DFT-r2SCAN gives Pd5AgS (No. 123) a ħω_p of 4.16 eV, a √⟨v_F²⟩ of 4.96 ×10⁵ m/s, a ρ0 × λ of 14.9 ×10⁻¹⁶ Ω m², a min. plasma freq. of 3.83 eV, a ħω_p (max) of 4.77 eV and an electrical resistivity times electron mean free path (ρ·λ) for transport along the best axis of 10.9 ×10⁻¹⁶ Ω m².
DFT-r2SCAN gives CaPdAg2 (No. 63) a ħω_p of 4.71 eV, a √⟨v_F²⟩ of 7.40 ×10⁵ m/s, a ρ0 × λ of 17.2 ×10⁻¹⁶ Ω m², a min. plasma freq. of 4.24 eV, a ħω_p (max) of 5.17 eV and an electrical resistivity times electron mean free path (ρ·λ) for transport along the best axis of 14.5 ×10⁻¹⁶ Ω m².